Simulation summary

Within transition-state theory on rev-vdW-DF2//r2SCAN+rVV10, the reaction C3H7O* → C3H6 + O* + H* at a full inhibitor layer of isopropanol (bound by iPrOH + OH* → C3H7O* + H2O; 5.0 per nm²) on amorphous HfO₂ with 6.7 OH/nm² (simulation cell cross-section 1.19 nm²) (remark: r2SCAN+rVV10 missed its lab check on layers' densities and losses; a lower path may exist; one patch of a glass that a learned potential made; with estimated vibrations) is found to have a common logarithm of the forward-reaction rate coefficient in s⁻¹ at 250 °C of -3.1.